Computed values

1. NiAl (Pm-3m), in shear on (110) along [1-11], other stresses relaxed: DFT (r2SCAN) volume change (at 21% shear strain) 1.0 %, volume change (at 24.5% shear strain) 1.2 %, volume change (at 28% shear strain) 1.4 %, volume change (at 28.9% shear strain) 1.5 %, volume change (at 29.8% shear strain) 1.5 %, volume change (at 31.5% shear strain) 1.7 %
2. AlN (P63mc), ordered substitutional alloy with Mn occupying 1/8 of the Al sites, wurtzite-type, uncharged Al7MnN8 cell in space group P3m1, [0001] tensile loading with all other stresses relaxed to zero: DFT (r2SCAN) volume change (at 1% tensile strain) 0.5 %, volume change (at 2.5% tensile strain) 1.4 %, volume change (at 5% tensile strain) 2.5 %, volume change (at 7.5% tensile strain) 4.1 %, volume change (at 10% tensile strain) 6.1 %, volume change (at 12.5% tensile strain) 8.1 %
3. Mo (Im-3m), under negative hydrostatic pressure: DFT (r2SCAN) (remark: past the first instability in r2SCAN) volume change (at 18% mean linear strain) 64.3 %, volume change (at 20% mean linear strain) 72.8 %
4. Si (Fd-3m), ordered substitutional alloy with Sn occupying 1/16 of the Si sites, Si15Sn (F-43m), uncharged cell, stretched in the [111] direction with all other strains free to relax: DFT (r2SCAN) volume change (at 15% tensile strain) 11.3 %, volume change (at 17.5% tensile strain) 13.3 %, volume change (at 20% tensile strain) 15.3 %, volume change (at 22.5% tensile strain) 17.4 %